First-principles data

formula  space group  theory  result
Sc4AsSe3  Cmmm  r²SCAN  average QTAIM charge of Sc 1.61 e; average QTAIM charge of As -1.92 e; average QTAIM charge of Se -1.51 e
La2Pt3CuZn4  P-4m2  r²SCAN  CIELAB lightness 78; a* value 7; b* coordinate in CIELAB colour space 8; CIELAB chroma C* 11
Ta2Nb3Mo2  R-3m  r²SCAN  magnitude of C_Q(Mo) 0.183 MHz; highest-frequency Mo NQR line 0.055 MHz
Rh5Pt6Cu  Immm  r²SCAN  size of the spin moment per platinum atom with spin-orbit interaction included 0.18 Bohr magnetons; total spin magnetic moment with spin-orbit coupling 3.15 μB per formula unit